First-principles data

At the r2SCAN level, Ti3Sc on amorphous Al2O3 (remark: a learned potential made the glass) shows a metal work function after separation from the dielectric of 3.20 eV and an unrelaxed Wad of 4.15 J m-2.
At the r2SCAN level, a BeIn electrode on a-HfO2 (remark: a learned potential made the glass) shows a metal work function after separation from the dielectric of 4.11 eV and an unrelaxed Wad of 2.01 J m-2.
According to r2SCAN, a Sr3Ta electrode on a-HfO2 (remark: a learned potential made the glass) has a metal work function after separation from the dielectric of 2.64 eV.
At the r2SCAN level, a MoNb electrode on a-Al2O3 (remark: a learned potential made the glass) shows a metal work function after separation from the dielectric of 3.87 eV and an unrelaxed Wad of 2.63 J m-2.
At the r2SCAN level, Cr3Ta on amorphous ZrO2 (remark: a learned potential made the glass) shows a metal work function after separation from the dielectric of 4.04 eV and an unrelaxed Wad of 3.43 J m-2.
At the r2SCAN level, Mo3Sc on amorphous HfSiO4 (remark: a learned potential made the glass) shows a metal work function after separation from the dielectric of 3.02 eV and an unrelaxed Wad of 2.50 J m-2.
At the r2SCAN level, IrSc on amorphous Al2O3 (remark: a learned potential made the glass) shows a metal work function after separation from the dielectric of 3.00 eV and an unrelaxed Wad of 3.16 J m-2.
At the r2SCAN level, an Os3Mg electrode on a-ZrO2 (remark: a learned potential made the glass) shows a metal work function after separation from the dielectric of 3.51 eV and an unrelaxed Wad of 3.01 J m-2.
At the r2SCAN level, a W3Ni electrode on a-ZrO2 (remark: a learned potential made the glass) shows a metal work function after separation from the dielectric of 4.37 eV and an unrelaxed Wad of 2.90 J m-2.
According to r2SCAN, a CrRh electrode on a-ZrO2 (remark: a learned potential made the glass) has a metal work function after separation from the dielectric of 4.32 eV and an unrelaxed Wad of 2.56 J m-2.
At the r2SCAN level, a Zr3La electrode on a-Al2O3 (remark: a learned potential made the glass) shows a metal work function after separation from the dielectric of 2.66 eV and an unrelaxed Wad of 3.07 J m-2.
At the r2SCAN level, Ru3Tc on amorphous HfO2 (remark: a learned potential made the glass) shows a metal work function after separation from the dielectric of 4.44 eV and an unrelaxed Wad of 2.28 J m-2.
At the r2SCAN level, an AgNb electrode on a-ZrO2 (remark: a learned potential made the glass) shows a metal work function after separation from the dielectric of 3.91 eV and an unrelaxed Wad of 0.904 J m-2.
According to r2SCAN, a La3Hf electrode on a-HfO2 (remark: a learned potential made the glass) has a metal work function after separation from the dielectric of 2.81 eV.
At the r2SCAN level, a Ta3Ru electrode on a-HfO2 (remark: a learned potential made the glass) shows a metal work function after separation from the dielectric of 4.11 eV and an unrelaxed Wad of 3.15 J m-2.
According to r2SCAN, an Al3La electrode on a-ZrO2 (remark: a learned potential made the glass) has a metal work function after separation from the dielectric of 2.87 eV and an unrelaxed Wad of 2.31 J m-2.
At the r2SCAN level, an AuZr electrode on a-HfO2 (remark: a learned potential made the glass) shows a metal work function after separation from the dielectric of 3.47 eV and an unrelaxed Wad of 3.12 J m-2.
According to r2SCAN, a Ga electrode on a-Al2O3 (remark: a learned potential made the glass) has a metal work function after separation from the dielectric of 4.22 eV and an unrelaxed Wad of 0.748 J m-2.
According to r2SCAN, a CdLu electrode on a-Al2O3 (remark: a learned potential made the glass) has a metal work function after separation from the dielectric of 3.11 eV and an unrelaxed Wad of 2.87 J m-2.
According to r2SCAN, an AlSn electrode on a-Al2O3 (remark: a learned potential made the glass) has a metal work function after separation from the dielectric of 4.22 eV and an unrelaxed Wad of 1.19 J m-2.
At the r2SCAN level, a PtY electrode on a-Al2O3 (remark: a learned potential made the glass) shows a metal work function after separation from the dielectric of 2.90 eV and an unrelaxed Wad of 2.66 J m-2.
According to r2SCAN, a Re3W electrode on a-Al2O3 (remark: a learned potential made the glass) has a metal work function after separation from the dielectric of 4.38 eV and an unrelaxed Wad of 2.14 J m-2.
According to r2SCAN, LuSn on amorphous ZrO2 (remark: a learned potential made the glass) has a metal work function after separation from the dielectric of 3.21 eV and an unrelaxed Wad of 2.76 J m-2.
At the r2SCAN level, a Co3Ta electrode on a-HfO2 (remark: a learned potential made the glass) shows a metal work function after separation from the dielectric of 4.22 eV and an unrelaxed Wad of 2.72 J m-2.